First-principles data

[r2SCAN] Ta4CN3 (P2/m): avg. NN distance at the Ta site (6 neighbors) = 2.211 Å